wurtzite CdS (space group P63mc), potassium interstitial defect (K_i), with chemical potentials relative to the elements of 0 eV for K by r²SCAN+rVV10 with HSE06 band edges + a hydrogenic model with r²SCAN's band mass (remark: a lower state may be missing; not checked against measurements) -> formation energy with Fermi level at valence band top (charge 0) 0.25 eV